DFT results

We ran DFT-r2SCAN on Pm<sub>6</sub>O<sub>10</sub> in C2/m, No. 12 and found that its ΔE<sub>f</sub> is -3.41 eV per atom. We ran DFT-r2SCAN on Al<sub>4</sub>NiFe<sub>4</sub>W in P4/nmm, No. 129 and found that its V/N is 11.8 Å^3/atom. When Zn<sub>2</sub>NBr in Ima2, No. 46 is calculated with DFT-HSE06, the V/N is 18.5 Å^3/atom. We ran r2SCAN+U on Na2V5O10 in P1 and found that its crystallographic density D<sub>x</sub> is 3.64 g/cc. We ran r2SCAN+U on NiMg<sub>2</sub>LiO<sub>4</sub> in P4/mmm, No. 123 and found that its net magnetic moment μ is 0.21 μ_B/atom. We ran r2SCAN+U on Mo<sub>4</sub>AlLiO<sub>8</sub> in F-43m, No. 216 and found that its net magnetic moment μ is 0.00 μ_B/atom. When Al<sub>2</sub>PtI<sub>8</sub> in C2/m, No. 12 is calculated with r2SCAN+rVV10, the net magnetic moment μ is 0.00 μ_B/atom. When BiFeO3 in P213 is calculated with r2SCAN+U, the calculated E<sub>g</sub>^dir is 2.32 eV. We ran DFT-r2SCAN on AgO<sub>2</sub> in R-3m, No. 166 and found that its net magnetic moment μ is 0.00 μ_B/atom. We ran DFT-r2SCAN on Nb<sub>2</sub>CuO<sub>6</sub> in P2<sub>1</sub>/c, No. 14 and found that its ΔE<sub>f</sub> is -2.38 eV per atom. We ran r2SCAN+rVV10 on CrMn<sub>3</sub>RbO<sub>8</sub> in P2/m, No. 10 and found that its ΔE<sub>f</sub> is -2.17 eV per atom. We ran r2SCAN+rVV10 on CrYN<sub>2</sub> in R-3m, No. 166 and found that its calculated band gap E<sub>g</sub> is 1.38 eV. We ran DFT-r2SCAN on AuPt<sub>4</sub>ScGe in P4/mmm, No. 123 and found that its V/N is 16.4 Å^3/atom. When YIr2B2C in I4/mmm is calculated with DFT-r2SCAN, the ΔE<sub>f</sub> is -0.64 eV per atom. When CrMgP<sub>2</sub>O<sub>7</sub> in P-1, No. 2 is calculated with r2SCAN+U, the V/N is 11.6 Å^3/atom. We ran r2SCAN+U on LiCrO2 in Pmmn and found that its net magnetic moment μ is 0.00 μ_B/atom. When cubic Ca<sub>3</sub>AsN is calculated with r2SCAN+rVV10, the crystallographic density D<sub>x</sub> is 3.30 g/cc, the decomposition energy (negative if stable) is 6 meV/atom and the cohesive energy per atom is 4.22 eV per atom. We ran r2SCAN+rVV10 on Co3NiH2 in P4/mmm and found that its net magnetic moment μ is 0.91 μ_B/atom. We ran DFT-r2SCAN on CaBr<sub>2</sub> in C2/c, No. 15 and found that its ΔE<sub>f</sub> is -2.30 eV per atom. Measurements on CaBr2 (Pnnm) find a formation enthalpy of -2.332 eV/atom. When CoNiKF<sub>6</sub> in P2/m, No. 10 is calculated with r2SCAN+U fit to orders, Monte Carlo, the T_N (fit to magnetic configurations) is 352 K. We ran DFT-r2SCAN on AgK in Pm-3m, No. 221 and found that its V/N is 33.1 Å^3/atom. When VRh<sub>2</sub>RbTe<sub>6</sub> in P-31m, No. 162 is calculated with r2SCAN+rVV10, the ΔE<sub>f</sub> is -0.53 eV per atom. When TiNbC2 in R-3m is calculated with the RPA on formation and cohesion (on PBEsol's orbitals) (remark: from hcp Ti), the E<sub>f</sub> (RPA) is -0.83 eV per atom. We ran r2SCAN+rVV10 on PbLu2Se4 in Cmmm and found that its net magnetic moment μ is 0.00 μ_B/atom.